Computed values

| crystal | space group | system | functional | remark | substitution energy [eV] |
|---|---|---|---|---|---|
| InGa7P6Sb2 | Pm, #6 | tin incorporated on the antimony sublattice (next to 3 Ga and 1 In), 1 out of 4 | r2SCAN+rVV10 | doubtful | 0.81 |
| VSn2PtSe8 | P2/m | Cl substituting for Se (next to 1 Pt and 2 Sn), 1 in 16 | rVV10 | - | -1.08 |
| CuAu-ordered copper indium sulfide | - | bismuth incorporated on the copper sublattice, 1 out of 8 | PBEsol | - | 2.21 |
| thortveitite-type scandium pyrogermanate | - | tungsten incorporated on the germanium sublattice, 1 out of 6 | optB88-vdW | doubtful: it includes the strain energy of another functional's geometry | 0.34 |
| BaMgPt2Al | I-4m2, #119 | palladium incorporated on the platinum sublattice, 1 out of 10 | mBEEF | doubtful: it includes the strain energy of another functional's geometry | 0.48 |
| MgHg2SSe2 | Cmc2_1, #36 | indium incorporated on the mercury sublattice, 1 out of 12 | SG4 | doubtful: it includes the strain energy of another functional's geometry | -0.19 |
| D022 NbPd3 | I4/mmm, #139 | zinc incorporated on the niobium sublattice, 1 out of 9 | r2SCAN | - | 0.32 |
| Ga5Al3P6As2 | Cm, #8 | lead incorporated on the aluminum sublattice (next to 3 As and 1 P), 1 out of 6 | HSE06 | doubtful: it includes the strain energy of another functional's geometry | 2.75 |
| Ga4NP2As | Cm, #8 | selenium incorporated on the phosphorus sublattice (site 2 of 2), 1 out of 8 | PBEsol | - | 0.09 |
| WPtAl | I-4m2, #119 | cadmium incorporated on the aluminum sublattice (next to 6 Pt and 6 W), 1 out of 8 | PBEsol | - | 1.87 |
| TiMoSe2Te2 | P3m1, #156 | bismuth incorporated on the selenium sublattice (next to 3 Ti), 1 out of 8 | LDA | - | 2.25 |
| PdPtGe | P6_3mc, #186 | arsenic incorporated on the germanium sublattice, 1 out of 12 | PBEsol | - | 0.52 |
| CrZnSF5 | P1, #1 | aluminum incorporated on the zinc sublattice (4-fold site), 1 out of 4 | rMS-RPBEl | doubtful: it includes the strain energy of another functional's geometry | -3.71 |
| MgVI4 | R-3m, #166 | barium incorporated on the magnesium sublattice, 1 out of 4 | rVV10 | - | -1.04 |
| Ge8SSe7 | Pm | I substituting for Se (site 3 of 5), 1 in 14 | HSE06 | doubtful: it includes the strain energy of another functional's geometry | 1.38 |
| Y6MoO12 | R-3, #148 | titanium incorporated on the yttrium sublattice, 1 out of 12 | r2SCAN+D3(BJ) | - | 1.45 |
| V3Al2C | P4_132, #213 | cadmium incorporated on the aluminum sublattice, 1 out of 8 | MS-PBEl | - | 1.14 |
| CrRh | P4/mmm | Pd substituting for Rh, 1 in 16 | MS-PBEl | - | 0.39 |
| Y3SnTe2 | C2/m, #12 | bismuth incorporated on the yttrium sublattice (site 2 of 2), 1 out of 15 | r2SCAN+SOC | doubtful: it includes the strain energy of another functional's geometry | 2.88 |
| chalcopyrite CuBS2 | - | tantalum incorporated on the copper sublattice, 1 out of 8 | LDA | doubtful: it includes the strain energy of another functional's geometry | 3.33 |
| β-B3Si | - | selenium incorporated on the silicon sublattice (site 1 of 2), 1 out of 16 | PBEsol | - | 0.50 |
| Bi2Sn3As6 | Cm | Al substituting for Sn (site 1 of 3), 1 in 9 | PBEsol | - | 0.00 |
| Zr2FePtSb2 | I-42d | Ru substituting for Fe, 1 in 4 | PBEsol | - | -0.31 |
| CaAs2 | Pnma, #62 | germanium incorporated on the arsenic sublattice (7-fold site), 1 out of 16 | LDA | doubtful: it includes the strain energy of another functional's geometry | 0.54 |